DFT results

Formula, Space group, Case, Method, Eb (lowest direct exciton) [eV], Photon energy of the first optically allowed exciton resonance [eV]
InGaTe(112̄0), "P3m1, trigonal", 4.2 Å thick film, HSE06+BSE, 0.472, 0.803
Hf2ZrS3Se3, P31m, "sheet, 1 layer", HSE06+BSE, 0.537, 1.659